Computed values

diamond cubic Si, cobalt at a substitutional site, charge -2, spin 3/2, about Td symmetry, nucleus: Si with 4 Si at 2.35 to 2.36 Å, 3.84 Å from the atom with the most spin, mean of 12 alike by HSE06 hybrid DFT (remark: sensitive to the k-mesh; rough, as it's sensitive to the k-mesh; the isotropic part lacks core polarization) -> ²⁹Si Fermi contact term -4.82 MHz, anisotropic part b of the silicon-29 hyperfine interaction (where A∥ = a + 2b) -0.57 MHz